Computed values

- ordered Ga0.75Al0.25P (P-43m), Gd-for-Ga substitution, chemically ordered alloy: DD-RSH-CAM distance from the Gd atom to its nearest neighbour, P (charge 0) 2.64 Å, displacement of the Gd atom from the lattice site (charge 0) 0.05 Å